First-principles data

[PET-OMat-S (machine-learned potential)] Zn4S3Se in P63mc, Te substituting for Se, 1 in 6: energy of substitution = 0.86 eV
[DFT-PBEsol] L12-ordered Au3Cu, substitutional cobalt on the gold site (Co_{Au}), 1 of 24 replaced: energy of substitution = 0.82 eV